We ran SevenNet-0 (machine-learned potential) on Al2SiTe (I-42d) and found that its volume is 27 Å³ per atom.

We ran GGA-PBEsol on neutral interstitial selenium in CSe5Y6 (C2/m) (36-atom cell, μ_i = μ_i(pure element)) and found that its formation energy is 1.5 eV.

When a sheet of AsSBr (P21/m) (2 layers) is calculated with HSE06+D3, the ionization energy is 6.7 eV.

When arsenic replacing germanium (site 4 of 8) in Ge11Si (C2) (sublattice concentration 1/33) is calculated with r²SCAN, the lattice constant a is 5.676 Å, the lattice constant b is 17.01 Å, the lattice constant c is 5.677 Å, the mean distance from the doped site to its 4 nearest neighbours is 2.508 Å and the change in volume per atom is 1.292 %.

When Ta substituting for Mo in Ca2ScMoO6 (C2/m) (1 in 4) is calculated with PBEsol+DMFT, the largest lasting moment of a d shell in the paramagnet is 0.889 μB and the largest instantaneous moment of a d shell is 1.640 μB.

We ran r2SCAN-L on a neutral silicon-on-germanium antisite in ordered Si1.5Ge0.5C (Pmn21) (24 atoms/cell) and found that its density of states within about 0.4 eV of the Fermi level is 0.115 states/eV per atom.

We ran GGA-PBEsol on the (100) surface of Tl5BiTe4 (C2/m) (9.6 Å film) and found that its calculated smallest direct gap is 0.612 eV.

When undoped MgTiO3 (geikielite, R-3) is measured, the band gap is 3.7 eV. We ran DD-RSH-CAM on manganese replacing titanium in LiNbO3-type magnesium titanium trioxide (25% Mn doping) and found that its calculated widest gap near the Fermi level is 5.112 eV, its calculated gap between filled and empty levels is 5.112 eV, its net spin moment of the cell is 3 μB and its largest spin moment on one atom is 2.966 μB.